- (2×1) phase of Cl-covered Si(001), neutral S atom on Si's site, 2.36 nm² cell: r2SCAN+rVV10 (remark: the dopant has lost some of that site's bonds) mean S–host bond distance with S in the 2nd atomic layer 2.32 Å